DFT results

## cubic boron monoarsenide, Ni at an interstitial site (Ni_{i}), neutral, 1e20 defects/cm³
r2SCAN + T-matrix and Boltzmann transport results
remark: this method missed its lab check; rough, as an atom is too loosely held to be harmonic
lattice thermal conductivity κ_L at 200 K: 260 W/(m K)
lattice thermal conductivity κ_L at 400 K: 202 W/(m K)
lattice thermal conductivity κ_L at 600 K: 161 W/(m K)

## further Cl atom added to Rh(211) with an existing Cl coverage of 3.7 atoms nm⁻², 1.07 nm² cell
r2SCAN+rVV10//rev-vdW-DF2 results
remark: the same calculation in rev-vdW-DF2 missed its lab check on clean surfaces; the slab's lower magnetic state isn't used
binding energy to the surface (negative if bound): -3.51 eV
adsorption energy difference from the bare surface (positive if weaker): 0.53 eV

## Hf in place of Al at the 180° domain wall on (21-30) in wurtzite AlN, an IDB* with a kink every 2½ cells, whose step moves those kinks, charge +1, one defect per 123 Å² of wall
r2SCAN on r2SCAN+rVV10 geometries results
remark: not checked against measurements; uncorrected for its images' field, which can attract the wall
energy barrier for the domain wall to step through the defect in the easier direction: 1.064 eV
energy barrier for the domain wall to step through the defect in the harder direction: 1.071 eV
E_a for domain-wall motion past the defect (overall, easy direction): 1.551 eV
highest overall energy barrier for domain-wall motion past the defect in the harder direction: 1.551 eV

## N absorbed interstitially just under the Si-terminated TaSi2(10-12) surface, 1.0 N atoms/nm², most stable site 2.15 to 4.3 Å deep
rev-vdW-DF2 results
maximum atomic displacement d_max in the host: 0.75 Å
host-lattice distortion energy E_dist: 0.98 eV

## the gas-phase dissociative ionization e⁻ + SeO2(OH)2 → SeO(OH)2 + O⁺ + 2 e⁻
B2GP-PLYP-D3(BJ)//ωB97X-D3(BJ) results
remark: not checked against measurements
minimum energy thermochemically required for the reaction at 0 K: 16.06 eV

## amorphous HfO2 with 6.7 OH per nm², HfCl4 adsorbed on a full inhibitor layer of ethanol (bound by EtOH + OH* → C2H5O* + H2O; 5.9 per nm²), 1.19 nm² cell
r2SCAN+rVV10 results
remark: not checked against measurements; one patch of a glass that a learned potential made
E_ads of the molecule (negative = bound): -0.55 eV

## splitting of CH3C(C)NC* into CH3CC* + CN* on the mixed aluminum/cobalt-terminated CoAl(110) surface
r2SCAN+rVV10//rev-vdW-DF2 results
remark: not checked against measurements; the energy of spin polarization is rev-vdW-DF2's; the program warned about an electronic state; the slab's lower magnetic state isn't used
surface reaction energy ΔE, each adsorbate in its own cell: -0.48 eV

## bare Co(0001), reaction [C5H14NSi]* + Hf(NMe2)4 → NMe2* + [C5H14NSi]Hf(NMe2)3* (Hf(NMe2)4 = tetrakis(dimethylamido)hafnium) at a full inhibitor layer of (dimethylamino)trimethylsilane (bound by SiMe3(NMe2) → SiC5H14N* + ½ H2; 2.0 per nm²), less one molecule per cell,, 1.47 nm² cell, gas at 10 Pa
transition-state theory on optB88-vdW//r2SCAN+rVV10 results
remark: not checked against measurements; a structure isn't fully relaxed; from a constrained structure, not a true saddle; the final products' energy is unknown; with estimated vibrations
log10 of the net turnover frequency in s⁻¹ at 150 °C, neglecting competing reactions: -14.8
log10 of the net turnover frequency in s⁻¹ at 250 °C, neglecting competing reactions: -12.7
log10 of the net turnover frequency in s⁻¹ at 350 °C, neglecting competing reactions: -11.5

## gaseous COBr, name: bromooxocarbon
r2SCAN-D4//ωB97X-D3(BJ) results
IP_ad: 8.40 eV

## gas-phase reaction CH3C(CH3)NCCH → CH3C(CH2)NCCH + H
RPBE//PBE0-D3(BJ) results
Δ_rH(298 K): 326.6 kJ mol⁻¹

## bare Mo(110) slab, reaction SiPh(OMe)3 → SiPh(OMe)2* + OMe* (SiPh(OMe)3 = trimethoxy(phenyl)silane), 1.12 nm² cell
r2SCAN+rVV10 results
remark: not checked against measurements
E(adsorbed products) − E(separated reactants), with the surface annealed: -5.04 eV

## cubic Y2O3 (Ia-3), Cl on O's site, charge +1
r2SCAN results
net Bader charge of one oxygen atom located 3.3 Å from the centre of the defect: -1.46 e
net Bader charge of one oxygen atom located 3.5 Å from the centre of the defect: -1.46 e
net Bader charge of one oxygen atom located 3.6 Å from the centre of the defect: -1.46 e
mean Bader charge on 2 O atoms at 3.7 Å from the defect centre: -1.46 e
net Bader charge of one oxygen atom located 4.4 Å from the centre of the defect: -1.45 e
net Bader charge of one oxygen atom located 4.6 Å from the centre of the defect: -1.45 e

## H-terminated Si(001)-(2×1) with nonrebonded SB steps, reaction SiCl4(g) + H* → SiCl3* + HCl(g) (exchange with a surface group; the two bonds swap partners) at a surface Si atom at a step's edge, 4.73 nm² cell
transition-state theory on ωB97M-V//r2SCAN+rVV10 with a CCSD(T) cluster correction results
remark: not checked against measurements
log₁₀ of the rate of crossing the barrier from the gas, per free site, in s⁻¹, at p = 1 Torr and T = 400 °C: -16.6
log₁₀ of the rate of crossing the barrier from the gas, per free site, in s⁻¹, at p = 1 Torr and T = 600 °C: -12.2
log₁₀ of the rate of crossing the barrier from the gas, per free site, in s⁻¹, at p = 1 Torr and T = 800 °C: -9.4
log₁₀ of the rate of crossing the barrier from the gas, per free site, in s⁻¹, at p = 1 Torr and T = 1000 °C: -7.5
log10 of the rate constant in s⁻¹ from the adsorbed state at 400 °C: -8.1
log10 of the rate constant in s⁻¹ from the adsorbed state at 600 °C: -3.4

## a-InGaZnO (In:Ga:Zn = 1:1:4), O atom (bonded to 1 In and 3 Zn at 1.99 to 2.37 Å), defect-free, quenched sample 4
LAK on r2SCAN geometries results
remark: such values missed their lab check; a learned potential made the glass
¹⁷O quadrupole coupling constant (C_Q): -2.72 MHz

## Ru(0001)/Rh(111) interface (hcp/fcc), the lowest in energy of 3 small samples, listed from the bottom up, strained by up to 0.3%, close-packed rows parallel, with about 50% of the atoms exchanged at random between the two interfacial planes
r2SCAN + Landauer transport results
remark: this method missed its lab check on sharp joins of pure metals; the mixing is imposed, and needn't be stable; it has moments that may be an artifact
specific resistance (resistance × area): 0.306 fΩ m²
1 − T̄ for electrons incident from the lower Ru (T̄ = mean transmission probability): 28.8 %
average electron reflection coefficient, incident from the top Rh: 45.2 %
area-normalised Landauer conductance, G/A: 1.208 ×10¹⁵ S/m²

## gaseous CuCl(thf), name: chloro(tetrahydrofuran)copper
B2GP-PLYP-D3(BJ)//ωB97X-D3(BJ) results
remark: not checked against measurements; the double hybrid and the other functionals disagree; an electronic state is unsure
vertical ionization energy: 9.43 eV

## O vacancy with two H inside, in amorphous GaZnO (cation ratio Ga:Zn = 5:1), mean over sites, Fermi level at the conduction band minimum, against ½O2 and ½H2
r2SCAN results
remark: a learned potential made the glass; not checked against measurements
formation energy in charge state +2: 3.94 eV
formation energy in charge state 0: 4.15 eV

## nickel monoaluminide (NiAl) (#221), W diffusing by the vacancy mechanism, on Al's site, paired with a vacancy of Al
optB86b-vdW on r2SCAN geometries results
remark: not checked against measurements; activation energies built on it missed their lab check
E_m (3D): 2.52 eV
highest saddle-point energy for solute jumps, relative to the most stable solute–vacancy pair: 2.52 eV

## a shorted capacitor of tetragonal (P4mm) BaTiO3 (001) between Al(001) electrodes, 16 cation planes thick, ending in TiO2 below and BaO above, fcc Al strained to fit the film, abrupt single-domain model, polarized toward the top interface, polarity named as it started, planes counted from the interface that the polarization points away from
r2SCAN+rVV10 results
remark: not checked against measurements; the film lost most of its polarization as it relaxed; an electrode reconstructed
plane-resolved DOS at E = E_F in cation plane no. 7: 0.90 per eV per cation
plane-resolved DOS at E = E_F in cation plane no. 8: 0.013 per eV per cation
plane-resolved DOS at E = E_F in cation plane no. 9: 1.1 per eV per cation
plane-resolved DOS at E = E_F in cation plane no. 10: 0.013 per eV per cation
plane-resolved DOS at E = E_F in cation plane no. 11: 0.90 per eV per cation
plane-resolved DOS at E = E_F in cation plane no. 12: 0.010 per eV per cation

## H-terminated 4H-SiC(0001) (one H per surface Si atom), etch step (*C)3SiH + F(g) → (*C)3Si• + HF(g) (F• taking H), 0.98 nm² cell
r2SCAN+rVV10 results
remark: on the hexagonally stacked one of this polytype's two terraces
ZPVE term in ΔE_r (sep. reactants → sep. products): 0.01 eV

## zinc-blende ZnTe, N at an interstitial site (N_{i}), in the growth that favours it most, with chemical potentials relative to the elements of -1.03 eV for N
r2SCAN+rVV10 with HSE06 band edges results
remark: a lower state may be missing; not checked against measurements
E_form at the VBM (q = +1): 4.08 eV
E_form at the VBM (q = 0): 4.43 eV
E_form at the VBM (q = -1): 5.46 eV
E_form at the VBM (q = -2): 7.76 eV
E_form at the VBM (q = -3): 9.58 eV
ΔH_f (E_F = E_VBM + E_g/2): 4.29 eV

## gas-phase reaction ZnMe(NHEt) → ZnMe(NH2) + C2H4
transition-state theory on CCSD(T)//PBE0-D3(BJ) results
remark: not checked against measurements
base-10 logarithm of the high-pressure limiting rate constant (in s⁻¹) at 200 °C: -16.2
base-10 logarithm of the high-pressure limiting rate constant (in s⁻¹) at 300 °C: -11.0
base-10 logarithm of the high-pressure limiting rate constant (in s⁻¹) at 400 °C: -7.4

## (110)-oriented TiO2/HfO2 superlattice in the rutile structure, 2 and 1 cation planes in turn, stress-free, space group P-1, the ideal rutile cell's axes a ≤ b, single domain at 0 K and fixed strain
LDA results
remark: the same calculation in r2SCAN+rVV10 missed its lab check; the rutile cell can't hold a distortion that may lower it; undoped rutile TiO2 comes out much too soft
lowest principal static k-value: 28.0
intermediate principal static dielectric constant: 66.3
largest eigenvalue of the static dielectric tensor: 164

## gaseous Ir(CO)(CNMe)⁻, singlet, anion of: carbonyl(methyl isocyanide)iridium
ωB97X-D3(BJ) results
ZPE: 1.502 eV

## monoclinic HfO2(010) between Pt(111) electrodes, Hf atom (bonded to 6 O at 2.04 to 2.36 Å and 1 Pt at 2.73 Å; 2.5 Å into the monoclinic HfO2(010) from the electrode's outer plane) in a stack
PBEsol ΔSCF on r2SCAN geometries results
remark: atoms' shifts narrowly missed their lab check; one small model of the interface; the oxide's binding energies are probably too high
Hf 4f binding-energy shift from gaseous HfF4 (Fermi-level reference for the solid, vacuum-level reference for the gas): -9.16 eV

## gas-phase ion-pair formation e⁻ + CS → C⁻ + S⁺ + e⁻
CCSD(T)//ωB97X-D3(BJ) results
remark: not checked against measurements
minimum energy thermochemically required for the reaction at 0 K: 16.25 eV

## substitutional C on Si sites at the (111) twin boundary of MnP-type NiSi, substituting for Si 1.1 Å from the boundary plane, one solute atom per 1.14 nm²
r2SCAN results
remark: not checked against measurements
energy change on moving the solute from a substitutional site in bulk NiSi to the segregation site: -1.15 eV

## non-crystalline InGaZnO4, O atom (bonded to 1 In and 2 Ga; 2.71 Å from the defect) at an O vacancy holding one H (charge +1; as H on metal; the missing O was bonded to 1 In, 2 Ga and 1 Zn; nearest metals Ga at 1.9 Å, Zn at 2.1 Å, In at 2.3 Å, Ga at 2.5 Å and Ga at 2.9 Å)
HSE06 on r2SCAN geometries results
remark: such values missed their lab check; a learned potential made the glass
¹⁷O quadrupole coupling constant (C_Q): 5.68 MHz

## hydrogenated amorphous silicon carbonitride (a-SiCN:H, 39 at.% H, Si36N22C28H54 cell), reaction Si-N + HCl → Si-Cl + H-N of one molecule with one Si-N bond, at one 1.79 Å bond picked for a low product and as typical, with the attacked Si bonded to 4 N, and the leaving N to 3 Si at angles of 112° and 127° to the bond
transition-state theory on r2SCAN+rVV10 results
remark: not checked against measurements; the glass is a bond-switching model; may be several orders of magnitude too high; the highest of 3 saddles; a higher saddle may lie on the way; no tunnelling or back reaction
intrinsic rate constant at 25 °C with the molecule in place at the bond (log10 of the value in s⁻¹): -1.7
reaction rate per bond at 25 °C in equilibrium with a gas reservoir at 1 bar (log10 of the value in s⁻¹): -2.1

## N dangling bond (backed by two Ga and one Al) near the interface of Si3N4 on the polar faces of Al0.25Ga0.75N, 0.9 Å into the Al0.25Ga0.75N from interface 2, the N face, (000-1), of Al0.25Ga0.75N against Si3N4, total charge 0, reaction: N• + H2 → N-H + H
HISS results
remark: one path at one site in one model; the released atom ends up bonded, not free; an end point may not be fully relaxed; the path dips below its end; not checked against measurements
E_FS relative to neutral DB + H2(g): -0.44 eV

## reaction HN(CH3)2* → N(CH3)2* + H* on Si-terminated tetragonal MoSi2(112) precovered with 2.4 N(CH3)2 per nm², 1.24 nm² cell
RPBE//rev-vdW-DF2 results
remark: not checked against measurements
surface reaction energy ΔE, each adsorbate in its own cell: -0.24 eV

## Al(C2H5)3* → Al(C2H5)2* + C2H5* on Al-terminated Al3Ta(110)
rev-vdW-DF2 results
remark: this method missed its lab check; it probably has a faster way to split; an earlier saddle may be higher; the top lies below the separated reactants or products
forward activation barrier from the adsorbed reactant: 0.07 eV
energy of the activated complex relative to the reactant in the gas phase: -1.34 eV